First-principles data

DFT-LDA run on Zr2Ir [I4/mcm], elements: metals finished: lowest antisite pair formation energy = 2.45 eV
RPBE run on Li4LaPd2(1 1 0) slab [P42/mnm] finished: RPBE adsorption energy of H = -0.26 eV
r²SCAN run on CuSi [Immm] finished: net magnetization = 0.00 μB/atom
r²SCAN run on CoCu3Ga6(0001) slab [P3m1] finished: E_ad (intact NH3, r2SCAN) = -0.99 eV
r2SCAN+rVV10 run on Al2TeS2 [I41md] finished: rigidity modulus = 24 GPa, Young's modulus E = 58 GPa
r²SCAN run on La3AsS6 [Cmc21] finished: mean atomic volume = 27.6 Å³ per atom
r²SCAN run on barite-type BaMnO4(2 1 1) slab finished: surface energy = 0.37 J/m^2
HSE run on RaSm2Mo4O16 [C2/c] finished: mean atomic volume = 14.9 Å³ per atom
the study of a defect (r2SCAN+rVV10, against HSE06's band edges) run on CsBa2As5 [Cmc21], H_i center finished: mid-gap defect formation energy in the most favourable chemical-potential limit = 1.15 eV
r²SCAN run on AgPb16Zr12Ti3O48 [P1] (remark: the magnetic order is undecided) finished: site magnetic moment (max.) = 0.44 μB, magnetic polarization J = 0.01 T, magnetic energy difference ΔE = E_other − E_FM (lowest-energy other order) = 0.0 meV per magnetic atom
GGA-PBEsol run on TlCu4S3(1 0 3) slab [P4/mmm] (remark: perhaps lowered by a distortion) finished: surface energy = 0.25 J/m^2
RPBE run on Cu6Au [R-3m] finished: RPBE adsorption energy of H = -0.09 eV